Calculated properties

At the rev-vdW-DF2 level, SiH2I2/CoSi2(111) (Si termination, CO precoverage 3.6 nm⁻²) (in-plane cell area 1.12 nm²) shows a longest I-Si bond length within the adsorbate of 2.46 Å and a Si-H bond length within the adsorbate of 1.49 Å.